Simulation summary

| Crystal | Space group | Case | Theory | Remark | Result |
|---|---|---|---|---|---|
| Zr2Be17 | R-3m | r2SCAN-optimized geometry | DFT-r2SCAN | - | average Fermi velocity 6.58 ×10⁵ m/s |
| the gas-phase dissociative ionization e⁻ + CF2CFCF2 → C2F3⁺ + CF2 + 2 e⁻ | - | parent molecule: pentafluoroallyl radical | B2GP-PLYP-D3(BJ)//ωB97X-D3(BJ) | not checked against measurements; a ground state's spin is unsure | thermodynamic threshold energy at 0 K 13.22 eV |
| gas-phase reaction [YI3]2 → 2 YI3 | - | - | a collision-limit estimate on CCSD(T)//PBE0-D3(BJ) | not checked against measurements | upper limit of log10 k∞ (k∞ in s⁻¹) at 200 °C -4.0; upper limit of log10 k∞ (k∞ in s⁻¹) at 300 °C 0.0; upper limit of log10 k∞ (k∞ in s⁻¹) at 400 °C 2.9 |
| In-Ga-Zn oxide (amorphous, 5:1:6 metal atomic ratio) | - | In atom (bonded to 7 O at 2.10 to 2.59 Å), pristine structure from quench run 2 | HSE06 on r2SCAN geometries | such values missed their lab check, which had only other elements; a learned potential made the glass | C_Q(¹¹⁵In) -194 MHz |
| clean Si0.75Ge0.25(001)-2×1 | - | band of the symmetric Si-H stretch of SiH3 bonded to Si (one mode per cell) at the reacting site after the step SiH4(g) → SiH3* + H* (at the two atoms of one dimer (bare Si and bare Si)), 2.4 nm² cell | r2SCAN+rVV10 | the product may have lower forms | mean length of the bonds involved in the stretch 1.487 Å; Cartesian force constant of the bonded pair projected onto the bond axis 16.4 eV/Å² |
| wurtzite AlN with Y on 16.7% of the cation sites | - | stress-free, one quasi-random Al40Y8N48 cell, single domain | r2SCAN+rVV10 | this method missed its lab check | d33 9.5 pm/V; d31 -4.1 pm/V; d15 -4.2 pm/V; effective thin-film piezoelectric constant d33,f, clamped in plane, along c 6.15 pm/V |
| reaction BCl2Br(g) + e⁻ → BCl2⁺(g) + Br(g) + 2e⁻ | - | - | r2SCAN-D4//ωB97X-D3(BJ) | not checked against measurements | thermodynamic threshold energy at 0 K 11.65 eV |
| monoclinic Ga2O3 | - | W_{Ga}, on Ga bonded to 6 O at 2.00 Å on average, magnetization 2 μB per cell at charge +1 and 3 μB per cell at charge 0 | r2SCAN + one-dimensional multiphonon theory with HSE06 coupling | one charge would lose its carrier to a band; from an extrapolated curve; other routes probably dominate; such values missed their lab check badly, and real capture can be far faster | electron capture cross section by direct multiphonon emission at 300 K for the defect in charge state +1 4.9e-19 cm² |
| isolated neutral Rb–Sr atom pair | - | for the lowest-energy unrestricted determinant found | scalar-relativistic r2SCAN | - | S² expectation value at an internuclear distance of 3.5 Å 0.79; S² expectation value at an internuclear distance of 3.75 Å 0.79; S² expectation value at an internuclear distance of 4 Å 0.79 |
| solid LaCl3 | P63/m | etch reaction LaCl3(s) + 3 CH4(g) → La(CH3)3(g) + 3 HCl(g) | RPBE//r2SCAN+rVV10 | only r2SCAN+rVV10 has a lab check's verdict | overall reaction energy, normalised to the number of atoms removed 9.55 eV |
| NH2/β-Mo2N(001) (clean surface) | - | molecularly adsorbed at 0.69 per nm² | RPBE | the same calculation in r2SCAN+rVV10 missed its lab check; the surface is metastable, as it has a lower form | E_ads (negative for stable adsorption) -2.90 eV |
| a-Al2O3 with a surface OH coverage of 7.2 per nm² | - | reaction [CH3S]* + Mo(CO)6 → [CH3S]Mo(CO)5* + CO at a full inhibitor layer of methanethiol (bound by MeSH + OH* → CH3S* + H2O; 4.5 per nm²), 1.11 nm² slab cell, gas phase at 10 Pa | transition-state theory on HSE06-D3(BJ)//r2SCAN+rVV10 | not checked against measurements; one patch of a glass that a learned potential made; the slab has a lower form; with estimated vibrations | Arrhenius activation energy at 250 °C, relative to the adsorbed state 1.28 eV; log10 of the surface reaction rate constant relative to the adsorbed state, k in s⁻¹, T = 250 °C 0.6; base-10 logarithm of the reverse rate coefficient in s⁻¹ at 250 °C 8.9; log10 of the reactive sticking coefficient at 250 °C -9.3 |
| clean Mo(110) surface | - | reaction Ta(NtBu)(NMe2)3 → Ta(NtBu)(NMe2)2* + NMe2* (Ta(NtBu)(NMe2)3 = (tert-butylimido)tris(dimethylamido)tantalum), 1.12 nm² slab cell, gas phase at 10 Pa | transition-state theory on r2SCAN+rVV10 | this method missed its lab check on sticking probabilities | log10 of the prefactor of the reaction from the adsorbed state in s⁻¹ at 250 °C 13.3; log10 of the surface reaction rate constant relative to the adsorbed state, k in s⁻¹, T = 250 °C 11.2 |
| hydrogenated amorphous silicon carbonitride (SiCN:H) with 39% H (modelled as Si36N22C28H54) | - | reaction Si-N + H2O → Si-OH + H-N of one molecule with one Si-N bond, at one 1.79 Å bond picked for a low product, with the attacked Si bonded to 4 N, and the leaving N to 3 Si at angles of 112° and 127° to the bond | r2SCAN on r2SCAN+rVV10 geometries | not checked against measurements; the glass is a bond-switching model | ΔE(free molecule + empty glass → pre-reaction complex) 1.31 eV |
| fcc Ir Σ5 (001) twist grain boundary containing Al | - | Ir-site substitution at the site of greatest compression, GB area per solute 0.74 nm² | DFT-r2SCAN | this method missed its lab check | impurity segregation energy with respect to the substitutional position in bulk Ir (negative = attractive) -0.01 eV |
| an O vacancy near the interface of amorphous Al2O3 on amorphous InGaZn4O7 | - | 3.0 Å into the amorphous Al2O3 from interface 2, at a site bonded to 3 Al | DFT-HSE06 | one site in one model; one charge is only metastable; includes a wider rearrangement of the stack; not converged with the cell's size; a lower structure may be missing; this method missed its lab check; includes rebonding | vertical transition level relative to the a-InGaZn4O7 valence band maximum, q = +1 → +2 0.56 eV; reorganisation energy released in charge state +2 after vertical charge transition from +1 3.34 eV; offset ΔQ of the potential energy minima in the configuration coordinate diagram, +2/+1 16.0 amu^½ Å |